Formula  Symmetry  System  Functional  Remark  Result
AlB2-type zirconium diboride  -  -  RPBE  -  density of states N(E) averaged over approximately EF ± 0.2 eV 0.101 states/eV per atom
hcp Ru  P63/mmc  (10-10) surface, 18.8 Å film  LDA (VWN)  -  density of states N(E) averaged over approximately EF ± 0.2 eV 1.093 states/eV per atom
SnCuO2  P4/nmm  (100) surface, 3.8 Å film  PBEsol  -  density of states N(E) averaged over approximately EF ± 0.2 eV 0.217 states/eV per atom
L12 Pd3Fe(111) surface  No. 221  thickness t = 6.6 Å  PBE  doubtful  density of states N(E) averaged over approximately EF ± 0.2 eV 0.949 states/eV per atom; spin polarization near the Fermi level -33.48 %
Au3Li  Pm-3m  (111) surface, 11.5 Å film  PW91  doubtful  density of states N(E) averaged over approximately EF ± 0.2 eV 0.403 states/eV per atom
FeCo3  -  (001) film, about 8 Å thick ({111} on the underlying cubic axes)  PBE  -  density of states N(E) averaged over approximately EF ± 0.2 eV 1.067 states/eV per atom; spin polarization near the Fermi level -66.20 %; largest on-site spin moment 2.692 Bohr magnetons
Cu3Sn  P63/mmc  (0001) surface, 6.4 Å film  BLYP  -  density of states N(E) averaged over approximately EF ± 0.2 eV 0.467 states/eV per atom
ZrCuSn2  P4/nmm  (100) surface, 8.3 Å film  PBEsol  -  density of states N(E) averaged over approximately EF ± 0.2 eV 0.745 states/eV per atom
In3P2As  No. 139  -  PBEsol  -  density of states N(E) averaged over approximately EF ± 0.2 eV 0.502 states/eV per atom; G_VRH 37.17 GPa; VRH Young's modulus 96.75 GPa; single-crystal elastic constant C11 130.9 GPa; single-crystal elastic constant C12 77.29 GPa; single-crystal elastic constant C13 36.00 GPa
NbMo  -  (010) film, about 9 Å thick ({110} on the underlying cubic axes), with Ti for the outermost Mo  PBEsol  -  density of states N(E) averaged over approximately EF ± 0.2 eV 1.421 states/eV per atom
Sc3Al  -  film with its surfaces parallel to the (111) planes, thickness ≈ 10 Å  PBEsol+SOC  -  density of states N(E) averaged over approximately EF ± 0.2 eV 1.544 states/eV per atom
TiNbSi4(010) surface  No. 38  thickness t = 5.3 Å  PBEsol  -  density of states N(E) averaged over approximately EF ± 0.2 eV 0.661 states/eV per atom
Re2AlB2(110) surface  No. 65  thickness t = 5.9 Å  r2SCAN  -  density of states N(E) averaged over approximately EF ± 0.2 eV 0.650 states/eV per atom
ordered Hf0.5Ti0.5GeSi(110) surface  No. 22  thickness t = 8.7 Å  PBE  -  density of states N(E) averaged over approximately EF ± 0.2 eV 0.539 states/eV per atom
cobalt (Co)  -  film with its surfaces parallel to the (001) planes, about 14 Å thick, with rhodium in place of the outermost cobalt  PBE  -  density of states N(E) averaged over approximately EF ± 0.2 eV 1.421 states/eV per atom; spin polarization near the Fermi level -38.20 %; largest on-site spin moment 1.648 Bohr magnetons
millerite (nickel(II) sulfide)  -  (11-20) slab, thickness t = 14.1 Å  PBE  -  density of states N(E) averaged over approximately EF ± 0.2 eV 0.504 states/eV per atom